crystal; space group; method; constant-volume specific heat (Cv, 298 K) [J g⁻¹ K⁻¹]
Ga3 P1 Se3; Pmn2₁; DFT (r2SCAN); 0.337
KSmP2S6; P21; DFT (r2SCAN); 0.484
Cs2 Se4 Si1; C2/m; r2SCAN+rVV10; 0.269
Cd(OH)₂ (cadmium(II) hydroxide); P3̄m1; r2SCAN+rVV10; 0.560
Bi1 N1 Sr4 Te1; I4mm; r2SCAN+rVV10; 0.237
Ba4 F10 Sr1; I4/m; DFT (r2SCAN); 0.419
Gd2 Ir1 O6; P2₁2₁2₁; DFT (r2SCAN); 0.291
Zn3BeTe4; I-42m; r2SCAN+rVV10; 0.260
cubic ruthenium ditelluride; -; DFT (r2SCAN); 0.199
Ag1 Ga1 Se3 Zn1; Cm; r2SCAN+rVV10; 0.296
c-boron phosphide; -; DFT (r2SCAN); 0.690
C2 Ca1 K2 O6; R3̄m; DFT (r2SCAN); 0.781
F4 Mo1 Na2 O2; P2₁/c; DFT (r2SCAN); 0.736
Cl4 Mg1 Na2; Pbam; DFT (r2SCAN); 0.776
Cs2 F4 V1; I4/mmm; r2SCAN+U; 0.406
C6 Fe1 K1 Li3 O12; C2/c; r2SCAN+U; 0.944